Simulation summary

Crystal; Space group; Case; Functional; Remark; Calculated band gap [eV]
Ag5Te2Se (0 1 0) surface; C2/c; 13.4 Å thin film; r2SCAN+D3(BJ)-ATM; -; 0.00
Sc7Co2S2 (0 1 0) surface; Imm2; 13.5 Å thin film; HSE06 hybrid DFT; -; 0.00
Cd2MgS3; Cc; -; evGW0@r2SCAN; -; 3.22
InAlTe3; P21/c; (010) surface, 16.2 Å film; HSE06 hybrid DFT; doubtful: the cells may differ in a second way, such as a distortion that only some of them made, so their differences needn't come from the stated change; 1.57
VOF3; P21/c; sheet, 1 layer; rVV10; -; 3.33
IrPt; R-3m; -; optB88-vdW; -; 0.00
CuIn2SbSe2; F222; -; HSE12s; -; 0.33
CaMg5Cu2 (0 1 0) surface; Immm; 8.2 Å thin film; HSEsol; -; 0.00